DFT results

With r2SCAN, we obtain for BaCaPb2Sn2 in R-3m a formation energy of -0.6 eV atom⁻¹.